Simulation summary

Crystal  Theory  Remark  Result
amorphous 83TiO2–17PbO (mol%)  r2SCAN  a learned potential made the glass  static dielectric constant 29.7
amorphous Ge50As18Se32  r2SCAN  a learned potential made the glass  static dielectric constant 18.7
amorphous 62.1ZnO–27.6In2O3–10.3Ga2O3 (mol%)  r2SCAN+rVV10  a learned potential made the glass  density 6.091 g/cm³; Young's modulus 104 GPa; mean coordination of the cations 4.78; mean bond length 2.053 Å; formation energy -1.71 eV/atom
amorphous As24Ge6Se70  a learned potential  -  density 4.170 g/cm³; number density 32.36 atoms/nm³; mean coordination 2.365
amorphous Hf0.56Zr0.32Al0.12O1.637N0.202  r2SCAN with HSE06's shift  a learned potential made the glass  computed Tauc gap 4.20 eV; refractive index at 633 nm 2.169
amorphous 83SiO2–12.3Al2O3–4.7Y2O3 (mol%)  r2SCAN  a learned potential made the glass  computed gap with tail states 4.76 eV
amorphous 73HfO2–16ZrO2–11BaO (mol%)  r2SCAN with HSE06's shift  a learned potential made the glass  computed Tauc gap 5.38 eV; refractive index at 633 nm 2.069
amorphous 32.3Al2O3–25.2B2O3–31.5SiO2–11ZnO (mol%)  r2SCAN  a learned potential made the glass  static dielectric constant 5.63
amorphous Ge22Se72S6  r2SCAN with HSE06's shift  a learned potential made the glass  refractive index at 1550 nm 2.393
amorphous Ge37Sb29Se34  r2SCAN+rVV10  a learned potential made the glass  density 5.253 g/cm³; Young's modulus 33.5 GPa; mean coordination 3.08; mean bond length 2.588 Å; formation energy -0.0279 eV/atom
amorphous 91.9SiO2–8.1B2O3 (mol%)  r2SCAN  a learned potential made the glass  static dielectric constant 3.58
amorphous 56.5SiO2–30.5MgO–13Y2O3 (mol%)  r2SCAN+rVV10  a learned potential made the glass  density 3.391 g/cm³; Young's modulus 101 GPa; mean coordination of the cations 4.83; mean bond length 1.951 Å; formation energy -3.20 eV/atom